Simulation summary

tantalum contact to F-terminated diamond (111) by r²SCAN => interfacial energy γ -3.07 J m-2